First-principles data

Calculations on the ligand transfer F* + Al(CH3)3 → CH3* + AlF(CH3)2, which hands CH3 to a top Sc atom (originally bonded to 5 F) on (100) ScF3 at the fivefold site (1.62 nm² cell) with RPBE//r²SCAN+rVV10 (remark: r2SCAN+rVV10 missed its lab check on barriers; a lower path may exist; no saddle was found) yield an activation barrier (from the adsorbed state) of 1.30 eV.

Calculations on an In atom (bonded to 6 O; 3.43 Å from the defect) at an O vacancy holding one H (charge +1; as H on metal; the missing O was bonded to 1 In and 2 Ga; nearest metals Ga at 1.7 Å, Ga at 2.2 Å, In at 2.3 Å, In at 3.0 Å and Zn at 3.4 Å) in amorphous mixed oxide of indium, gallium and zinc in the atomic proportions 2:1:1 with r²SCAN (remark: such values missed their lab check, which had only other elements; a learned potential made the glass) yield a quadrupole coupling C_Q of ¹¹⁵In of -176 MHz and a field-gradient asymmetry η of 0.47.

With r²SCAN, we obtain for the Ti-H pair (Ti on Ru's site and interstitial H) in hexagonal Ru (ruthenium metal) (P6_3/mmc, #194) (96-site supercell, 4.28 Å apart, sharing 1 host neighbour, H beside 6 Ru) (remark: not checked against measurements) a binding energy (positive if they attract) of -0.007 eV.

Calculations on vanadium on the gallium site in cubic gallium antimonide with DD-RSH-CAM (remark: an unsure finite-size correction; spin-orbit coupling matters here, and is left out; less sure for a partly filled d or f shell; this method missed its lab check) yield a transition level above valence band (0/-1) of 0.47 eV and a transition level below conduction band (0/-1) of 0.55 eV.

Calculations on an In atom (bonded to 5 O; 3.96 Å from the defect) at an O vacancy (charge +2; the missing O was bonded to 2 In and 1 Zn; nearest metals Zn at 1.9 Å, In at 1.9 Å, In at 2.3 Å, In at 3.1 Å and In at 3.2 Å) in amorphous mixed oxide of indium, gallium and zinc in the atomic proportions 4:1:1 with r²SCAN (remark: not checked against measurements; a learned potential made the glass; without the cell's charged background, about 0.2 eV higher per unit of positive charge; with the core hole its sign may differ) yield an initial-state In 1s binding-energy shift (relative to its element's mean in the defect-free film) of 0.14 eV and an initial-state In 1s binding-energy shift (relative to the same atom without the defect) of -0.02 eV.

With HSE06//r²SCAN+rVV10, we obtain for the removal of one surface atom as H2O(g) on hydroxylated bixbyite Y2O3(111), with 3.1 bridging OH per nm², after adsorbing 0.5 HCl per nm² (1.94 nm² cell) (remark: not checked against measurements; an upper bound) a removal energy (at the easiest site found, with any ligands taken from the surface) of 1.89 eV.

With HSE06, we obtain for titanium on the zinc site in tetragonal MgZnSe2 (P-4m2, #115) (an ordered alloy) (remark: this method missed its lab check) a highest stable charge of 2 e and a lowest stable charge of 0.00 e.

Calculations on a free-standing HfO2 slab (parent phase: polar orthorhombic Pca21, orientation: (011), cation layers: 8) (polar axis c, 1×2 cell, with 3 × (OH⁻ added on the positive face and H⁺ added on the negative face) per 74 Å² cell) with PBEsol on r²SCAN+rVV10 geometries (remark: not checked against measurements; it may have no barrier to the lower form; sensitive to the arrangement of H; only metastable) yield a vacuum level at the polarization's positive face minus that at its negative face of 0.11 eV.